Computed values

| crystal | space group | case | functional | remark | energy relative to the Amm2 structure [meV/atom] |
|---|---|---|---|---|---|
| AuGa3 | I4/mmm | - | DFT (LDA) | doubtful: it includes the strain energy of another functional's geometry | 41.70 |
| F3Fe2O | Pmn2_1 | - | DFT-PBEsol | not the ground state; doubtful: it includes the strain energy of another functional's geometry | -4.56 |
| MoRu | R-3m | - | DFT-PBE | doubtful: it includes the strain energy of another functional's geometry | -34.24 |
| tetragonal perovskite O3RbTa | - | - | r²SCAN+D3(BJ)-ATM | - | 0.07 |
| Pb2ZrTiO6 | R3m | - | DFT-PBEsol | doubtful: it includes the strain energy of another functional's geometry | -5.19 |
| O3PbZr | Pnma | - | revPBE | doubtful: it includes the strain energy of another functional's geometry | 10.25 |
| MgZnO2 | R-3m | - | MACE-MPA-0 (machine-learned potential) | - | 3.74 |
| BaCaZr2O6 | Cmmm | - | PBE+rVV10L | doubtful: it includes the strain energy of another functional's geometry | 1.54 |
| O6Sn2TiZr | P4mm | - | DFT-PBEsol | doubtful: it includes the strain energy of another functional's geometry | -13.81 |
| Pb2SSe | P4/mmm | - | PET-MAD-S 1.6 (machine-learned potential) | doubtful: it includes the strain energy of another functional's geometry | -35.28 |
| Hf2LaNaO6 | Amm2 | starting from the monoclinic Cm structure | SevenNet-l3i5 (machine-learned potential) | - | 0.00 |
| PtCu | Pm-3m | - | DFT-PBE | doubtful: it includes the strain energy of another functional's geometry | -138.2 |
| KO6Sn2Y | Fm-3m | - | AM05 | doubtful: it includes the strain energy of another functional's geometry | 175.7 |
| Sr2ZrHfO6 | I4/m | - | SevenNet-l3i5 (machine-learned potential) | - | -33.90 |
| NaYZr2O6 | Amm2 | started as Cm | optB88-vdW | - | 0.00 |